DFT results

| formula | space group | system | theory | remark | principal ¹¹B hyperfine value (smallest in size) [MHz] | principal ¹¹B hyperfine value (middle in size) [MHz] | principal ¹¹B hyperfine value (largest in size) [MHz] | core-polarization part of the isotropic ¹¹B hyperfine coupling [MHz] |
|---|---|---|---|---|---|---|---|---|
| beta-Si₃N₄ | - | pair made of a B atom occupying a Si lattice site and a C atom occupying a N lattice site, charge +1, spin 1/2, on the N site with 3 Si at a mean 1.73 Å, about C1 symmetry, nucleus: B with 3 N at 1.47 to 1.50 Å, part of the defect, 2.72 Å from the atom with the most spin | HSE06 hybrid DFT | in a test radical the isotropic part was over 25% off the all-electron value | 0.81 | -1.78 | -2.23 | 0.66 |
| α-quartz SiO₂ | - | pair made of a B atom occupying a Si lattice site and a Sn atom occupying a Si lattice site, charge 0, spin 1/2, about C1 symmetry, nucleus: B with 4 O at 1.40 to 1.50 Å, part of the defect, 1.5 Å from the atom with the most spin | HSE06 hybrid DFT | in a test radical the isotropic part was over 25% off the all-electron value | -15.9 | -17.3 | -24.4 | 1.53 |
| zinc-blende BN | - | interstitial N, charge 0, spin 1/2, about D2 symmetry, nucleus: B with 4 N at 1.56 to 1.58 Å, 2.87 Å from the atom with the most spin, mean of 4 alike | HSE06 hybrid DFT | in a test radical the isotropic part was over 25% off the all-electron value | -1.03 | 1.06 | -1.13 | 0.02 |
| zinc-blende SiGe | F-43m | B on Si's site next to a vacancy of Si, an ordered alloy, charge 0, spin 1/2, about Cs symmetry, nucleus: B with 4 Ge at 2.07 to 2.18 Å, part of the defect, 6.01 Å from the atom with the most spin | HSE06 hybrid DFT | in a test radical the isotropic part was over 25% off the all-electron value | 0.32 | 0.47 | 1.89 | -0.59 |
| baddeleyite-type HfO₂ | - | B interstitial, charge 0, spin 1/2, about C1 symmetry, nucleus: B with 2 O at 1.48 to 1.50 Å and 3 Hf at 2.36 to 2.74 Å, part of the defect and with the most spin | HSE06 hybrid DFT | this charge is never the stable one; in a test radical the isotropic part was over 25% off the all-electron value | 64.7 | 66.4 | 146 | -33.0 |
| 4H-SiC | P6₃mc | pair made of a B atom occupying a C lattice site and an O interstitial, 4H polytype, charge +2, spin 1/2, on the quasi-cubic site of C, about Cs symmetry, nucleus: B with 1 O at 1.32 Å and 2 Si at 1.96 Å, part of the defect and with the most spin | HSE06 hybrid DFT | in a test radical the isotropic part was over 25% off the all-electron value | 33.7 | -47.2 | -47.7 | -35.0 |